{"compound": "amorphous InGaZnO4 of low density (4.75 g/cm³)", "system": "O atom (bonded to 2 In and 1 Zn; 3.00 Å from the defect) at an O vacancy holding one H (charge -1; as H on metal; the missing O was bonded to 2 In and 1 Ga; nearest metals Ga at 1.7 Å, In at 1.9 Å, Ga at 3.3 Å, Zn at 3.6 Å and In at 3.7 Å)", "method": "DFT (r2SCAN)", "remark": "such values missed their lab check; a learned potential made the glass; it may ionize in a larger cell; metals trap two of the electrons, and in HSE06 such forms are almost never as stable as charge +1", "quadrupole coupling C_Q of ¹⁷O [MHz]": 5.60, "field-gradient asymmetry η": 0.36}